First-principles data

| formula | space group | case | theory | remark | formation energy [eV per atom] |
|---|---|---|---|---|---|
| hexagonal SrGa5 | P6/mmm | - | rev-vdW-DF2 | - | -0.30 |
| Ag2YInI6 | R3 | - | PET-OMat-S (machine-learned potential) | - | -0.84 |
| trigonal RbMgTeI | P3m1 | - | DFT-LDA | - | -1.23 |
| orthorhombic Mg3Se2Te | Imm2 | - | DFT-LDA | - | -1.10 |
| BiSbO4 | Cmc21 | - | DFT (r2SCAN) | - | -1.46 |
| tetragonal HfZrGe2O8 | I-4m2 | - | r2SCAN+D3(BJ) | doubtful: it includes the strain energy of another functional's geometry | -2.83 |
| Hg3Se2Te | Pmm2 | - | rVV10 | doubtful: it includes the strain energy of another functional's geometry | -0.05 |
| tetragonal Ti3Zn2Si | P4/mmm | - | LAK | - | -0.27 |
| trigonal Ti2ZrS4Se2 | P3m1 | - | rVV10 | - | -1.38 |
| tetragonal CuScCl4 | I-4 | - | hybrid DFT (HSE06) | - | -1.66 |
| monoclinic K2Mg2SbP | P21/m | 2 + 2 superlattice | DFT (PBEsol) | - | -0.61 |
| cubic aluminium tantalate (AlTaO4) | F-43m | - | RPA@r2SCAN | - | -3.02 |
| La2ZnO4 | I4/mmm | - | RPA@r2SCAN | - | -2.99 |
| orthorhombic PtRh2Ga | Cmmm | - | PET-MAD-S 1.6 (machine-learned potential) | - | -0.37 |
| rhombohedral Na2Li2SrP2 | R-3m | - | DFT (PBEsol) | - | -0.69 |
| orthorhombic CdZn4STe4 | Imm2 | - | DFT (r2SCAN) | - | -0.62 |
| cubic TaTi3C4 | Pm-3m | - | DFT (r2SCAN) | - | -1.03 |
| MgNbIrZn | F-43m | - | r2SCAN+rVV10 | - | -0.40 |
| cubic Rh6Al2B | Fm-3m | - | TM | doubtful: it includes the strain energy of another functional's geometry | -0.50 |
| Ca3InO | Pm-3m | - | hybrid DFT (HSE06) | - | -1.44 |
| Nb2CuC | P63/mmc | - | MS-B86bl | - | -0.24 |
| orthorhombic NiAuIn | Imma | - | r2SCAN+rVV10 | - | -0.14 |
| monoclinic SbTe2 | C2/m | - | SevenNet-0+D3(BJ) (machine-learned potential) | - | -0.07 |
| NbWRuC3 | Amm2 | - | PET-MAD-S 1.6 (machine-learned potential) | - | -0.06 |
| Sn2PtS2Se4 | P3m1 | - | hybrid DFT (HSE06) | doubtful: it includes the strain energy of another functional's geometry | -0.35 |
| tetragonal W2MoB2 | P4/mbm | - | hybrid DFT (HSE06) | - | -0.33 |
| trigonal Ca2MgTe3 | P-3m1 | - | vdW-DF3-opt2 | - | -1.41 |
| tetragonal SrAg2SnSi | I4mm | - | hybrid DFT (HSE06) | - | -0.30 |
| tetragonal Mg2CdHgTe4 | I-4 | - | SevenNet-0 (machine-learned potential) | - | -0.61 |
| zircon-type scandium vanadate | I41/amd | - | DFT (r2SCAN) | - | -3.17 |
| rhombohedral LiCa2AgCl6 | R3 | - | PBEsol+D3(BJ) | - | -2.13 |
| AgCu3O2 | P2 | - | DFT (PBEsol) | - | -0.31 |